Within r2SCAN ΔSCF on r2SCAN+rVV10 geometries, a Sn atom (in C9H27N3Sn; bonded to 3 N and C, and to O of the surface) of reacted Sn(iPr)(NMe2)3 (turned into C9H27N3Sn (with H2 from the slab, on O)) on α-cristobalite SiO2(101) surface with 4.9 single silanol groups per nm² (coverage 0.61 per nm²) (remark: not checked against measurements; other products may be lower) is found to have a core-level Sn 3d5/2 binding-energy shift (relative to Sn bonded to 3 N and C in gaseous Sn(iPr)(NMe2)3) of 1.36 eV, an initial-state part of the Sn 3d5/2 shift (relative to Sn bonded to 3 N and C in gaseous Sn(iPr)(NMe2)3) of 1.92 eV and a final-state (screening) part of the Sn 3d5/2 shift (relative to Sn bonded to 3 N and C in gaseous Sn(iPr)(NMe2)3) of -0.56 eV.